Calculated properties

1. 3C-SiC (F-43m, No. 216), point defect Be_{C}, 1×10^20 uncharged defects per cm³, each with 2 unpaired electrons: r2SCAN + T-matrix and Boltzmann transport (remark: this method missed its lab check; leaves out scattering by the defect's spin or reorientation) mean defect scattering rate of 2 THz phonons 1.6 ns⁻¹, mean defect scattering rate of 3 THz phonons 13 ns⁻¹, mean defect scattering rate of 4 THz phonons 100 ns⁻¹, mean defect scattering rate of 6 THz phonons 240 ns⁻¹, mean defect scattering rate of 8 THz phonons 200 ns⁻¹, mean defect scattering rate of 12 THz phonons 120 ns⁻¹
2. β-Si3N4, point defect C_{Si}, charge state -2, off-center C, free-carrier scattering neglected, defect concentration 1×10²⁰ cm⁻³: r2SCAN + T-matrix and Boltzmann transport (remark: this method missed its lab check on dopants that give free carriers; the defect's scattering is probably a little low; this method makes the pure crystal's conductivity far too high) mean defect scattering rate of 2 THz phonons 0.45 ns⁻¹, mean defect scattering rate of 3 THz phonons 3.6 ns⁻¹, mean defect scattering rate of 4 THz phonons 7.6 ns⁻¹, mean defect scattering rate of 6 THz phonons 94 ns⁻¹, mean defect scattering rate of 8 THz phonons 120 ns⁻¹, mean defect scattering rate of 12 THz phonons 140 ns⁻¹